Calculated properties

* ZrGe₃ (space group Pmma): r2SCAN V/N 21.4 Å³ per atom
* La3Cu2O7 (space group Cmcm): r²SCAN linear response, Monte Carlo Néel temperature from linear-response theory 468 K
* CrZnF₄ (space group Cmmm): r²SCAN+U (remark: the magnetic order is undecided) net spin moment 0.67 Bohr magnetons per atom
* Fe₂NiO₄(100) surface (space group Pmma): r²SCAN+U (remark: may be polar) surface energy γ 1.77 J/m²
* CuTmO₃ (space group Pnma): r²SCAN+U formation energy -2.35 eV atom⁻¹
* Fe₂₃Cd₇O₄₀ (space group P1): r²SCAN+U V/N 11.6 Å³ per atom
* Fe2MoO6 (space group Cmc21): HSE06 V/N 14.9 Å³ per atom
* Fe₄CrLu₂Ca₃C₁₀ (space group Amm2): r2SCAN shear modulus G 83 GPa, elastic modulus (E) 203 GPa
* SnPdNi₂O₅ (space group P1): r²SCAN+U+rVV10 (remark: the magnetic order is undecided) largest atom-resolved magnetic moment 1.66 μ_B, J_s 0.22 T, energy of the lowest non-ferromagnetic order relative to the ferromagnetic state -27 meV per magnetic atom
* Tc4Os3Al (space group C2/m): r2SCAN V/N 14.0 Å³ per atom
* CaTe (space group P6₃/mmc): r2SCAN net spin moment 0.00 Bohr magnetons per atom
* PO (space group Cmce): r²SCAN+rVV10 formation energy -1.17 eV atom⁻¹
* ScTi4Mn2 (space group R-3m), (10-17) surface: r2SCAN electron work function 4.12 eV
* KCoO2 (space group I-42d), (213) surface: r2SCAN surface energy γ 0.61 J/m²
* AuPd₂Fe(221) surface (space group P4/mmm): r2SCAN surface energy γ 1.64 J/m²
* AlPtCo (space group Cmcm): r2SCAN V/N 13.5 Å³ per atom
* Al4GeC2 (space group R-3m): r2SCAN theoretical bandgap energy 0.00 eV
* PoTe₂ (space group P3̄m1): G0W0@HSE06 with spin-orbit coupling E_inv (G0W0, negative for inverted bands) -0.34 eV, G₀W₀ margin of the topological class 0.21 eV
* HfTiMnNiSi2 (space group P31m): r²SCAN+rVV10 V/N 14.1 Å³ per atom
* GaAuBaSe₃ (space group C222₁): r2SCAN formation energy -1.13 eV atom⁻¹
* CoSbF₆ (space group P3̄): r²SCAN+U+rVV10 theoretical bandgap energy 2.80 eV
* LuIrBe4 (space group F-43m): r2SCAN net spin moment 0.00 Bohr magnetons per atom
* Bi₂Cr₂Ca (space group P3̄m1): r2SCAN V/N 28.1 Å³ per atom
* CeFeAl3Si (space group Cmcm), no spin: r2SCAN calculated density 4.98 g/cm³, cohesive energy (E_coh) 4.33 eV atom⁻¹, density of states at the Fermi energy 0.718 per eV per atom